| crystal | symmetry | system | method | remark | magnetic moment per atom [μB/atom] |
|---|---|---|---|---|---|
| CoAgCu3 | No. 107 | (001) biaxial strain, ε_∥ = +1.6%, ε_⊥ = 0 | PBEsol | - | 0.32 |
| Fe2W | No. 194 | - | r2SCAN+rVV10 | - | 1.54 |
| CuPF4 | No. 65 | 12 GPa | LDA | - | 0.00 |
| MnFe3 | No. 10 | - | PBE | - | 1.83 |
| A15 V3Al | - | - | LDA | - | 0.00 |
| Cs3Mn2F7 | No. 139 | - | PBE+U | - | 0.00 |
| CoCuMo2 | No. 123 | in the CoCuAl2 lattice | PBEsol | doubtful | 0.33 |
| LiSnVO4 | No. 74 | - | r2SCAN | - | 0.00 |